Simulation summary

Task: estimate the r2SCAN with HSE06 band edges result for the oxygen self-interstitial in cubic Zn₂Ti₃O₈.
Answer: unpaired electrons (charge +4) 0.00, unpaired electrons (charge +3) 1, unpaired electrons (charge +2) 0.00, unpaired electrons (charge +1) 1, unpaired electrons (charge 0) 0.00 and unpaired electrons (charge -2) 0.00

Q: What does r2SCAN with HSE06 band edges give for a fluorine vacancy defect in Ba₂InO₃F in P4/nmm, no. 129 (remark: further charges may be stable)?
A: The unpaired electrons (charge +1) is 0.00, the unpaired electrons (charge 0) is 1 and the unpaired electrons (charge -1) is 0.00.

Q: What does r2SCAN with HSE06 band edges give for antisite magnesium on the zirconium sublattice in Mg₆ZrO₈ in Fm3̄m, no. 225 (remark: further charges may be stable; The perfect crystal gains by a distortion that a defect or a carrier set off in another calculation, so it is probably unstable at 0 K, and these numbers are for the undistorted form)?
A: The unpaired electrons (charge -1) is 1 and the unpaired electrons (charge -2) is 0.00.

Q: What does r2SCAN with HSE06 band edges give for iron at the magnesium position in ordered MgSe₀.₂S₀.₈ in I4/mmm, no. 139 (on the 2a site, fractional coordinates 0, 0, 0)?
A: The unpaired electrons (charge +2) is 4, the unpaired electrons (charge +1) is 5, the unpaired electrons (charge 0) is 4 and the unpaired electrons (charge -1) is 3.

Q: What does r2SCAN with HSE06 band edges give for a strontium vacancy defect in SrTiO₃ (strontium titanate) in P4mm, no. 99 (remark: By its imaginary polar vibration the perfect crystal would distort at 0 K, and these numbers are for the undistorted form)?
A: The unpaired electrons (charge +2) is 0.00, the unpaired electrons (charge +1) is 1, the unpaired electrons (charge 0) is 0.00 and the unpaired electrons (charge -2) is 0.00.

Task: estimate the r2SCAN+rVV10 with HSE06 band edges result for an arsenic vacancy defect in SrCa₈As₆ in R3̄, no. 148 (remark: further charges may be stable).
Answer: unpaired electrons (charge +2) 1 and unpaired electrons (charge +1) 0.00

Q: What does r2SCAN+rVV10 with HSE06 band edges give for antisite phosphorus on the sulfur sublattice in CdInPS in R3m, no. 160?
A: The unpaired electrons (charge 0) is 1 and the unpaired electrons (charge -1) is 0.00.

Task: estimate the r2SCAN with HSE06 band edges result for ytterbium at the cadmium position in AgCd₂GaS₄ in I4̄2m, no. 121.
Answer: unpaired electrons (charge +1) 1 and unpaired electrons (charge 0) 0.00

Q: What does r2SCAN with HSE06 band edges give for niobium at the hafnium position in SrCa₃Hf₄O₁₂ in Pm, no. 6 (crystallographic site 2c, frac. coords. [0.49, 0.25, 0.96]) (remark: further charges may be stable)?
A: The unpaired electrons (charge +1) is 0.00, the unpaired electrons (charge 0) is 1, the unpaired electrons (charge -1) is 2 and the unpaired electrons (charge -2) is 3.

Q: What does r2SCAN with HSE06 band edges give for nickel at the magnesium position in Mg₂Pt₃O₈ in C2/m, no. 12 (remark: further charges may be stable)?
A: The unpaired electrons (charge 0) is 2.

Task: estimate the r2SCAN with HSE06 band edges result for Al on Zr's site in Pb4ZrTi3O12 in I4mm (remark: further charges may be stable).
Answer: unpaired electrons (charge 0) 1 and unpaired electrons (charge -1) 0.00

Q: What does r2SCAN with HSE06 band edges give for O vacancy in BaGeSi3O9 in P-6c2 (site 6k at 0.41 0.26 0.25) (remark: further charges may be stable)?
A: The unpaired electrons (charge +2) is 0.00, the unpaired electrons (charge +1) is 1 and the unpaired electrons (charge 0) is 0.00.